Simulation summary

compound  symmetry  system  functional  substitution energy [eV]
Al2CO  R-3m  Ge substituting for Al (next to 6 C), 1 in 16  PBEsol  3.49
ScS (scandium monosulfide)  P63/mmc  Y_Sc center, 1 in every 18 substituted  PET-OMat-S (machine-learned potential)  0.03
PdCo3SiGe3  Cm  Pt_Pd center, 1 in every 4 substituted  r²SCAN  -0.16
Sc3InO2  Pmmn  Ge substituting for In, 1 in 4  PET-OMat-S (machine-learned potential)  -0.22